ZnZrI6 (space group R3) by HSE06@PBE → calculated electronic band gap 2.45 eV
SnSi7C8 (space group P3m1) by GFN1-xTB (tight binding) → B_0 202 GPa
Pb2ZrTiO6 (space group P4mm) by HSE06 → calculated electronic band gap 3.06 eV
ZrTa6C7 (space group R-3m), -1.5% biaxial strain in the (0001) plane by PET-OMat-S (machine-learned potential) → E_strain 8.787 meV atom⁻¹, average in-plane normal stress (+ tensile, − compressive) -8.371 GPa
cubic elpasolite Cs₂KYF₆ by PBE0@PBE → calculated minimum direct band gap 10.09 eV
Hf₃W₂Si₃ (space group #193) by MACE-MPA-0 (machine-learned potential) (remark: without LO-TO splitting) → highest optical phonon frequency at Γ 344 cm^-1
H2SeO3 (space group P1), at 2 GPa by r2SCAN+D3(BJ) → lattice parameter a 4.220 Å, unit-cell parameter b 5.047 Å, c lattice constant 5.700 Å, mass per unit volume 3.644 g/cm^3, average distance from each atom to its closest neighbor 1.209 Å, shortest O nearest-neighbour distance 0.994 Å [measured: H2SeO3 (orthorhombic, P212121) at ambient pressure: density 3.004 g/cm³]
ordered Si₀.₇₅Ge₀.₂₅O₂ (space group #5) by SevenNet-0 (machine-learned potential) → enthalpy of formation -2.54 eV atom⁻¹
Cu3Au-type TiPt₃, ε_biax = +1% in the (110) plane, all other strains zero by PBE → mean magnitude of the group velocity on the Fermi surface 2.726 10⁵ m/s, E_strain 5.641 meV atom⁻¹, average in-plane normal stress (+ tensile, − compressive) 5.599 GPa
TaZrN₂ (space group #174) by PBE (remark: doubtful: it includes the strain energy of another functional's geometry) → enthalpy of formation -1.36 eV atom⁻¹
magnesium tin nitride (space group #160) by MACE-MPA-0 (machine-learned potential) → B_0 129 GPa
ordered Si₀.₅Ge₀.₅ (space group #164) by GFN1-xTB (tight binding) → average electron effective mass 0.34 m_0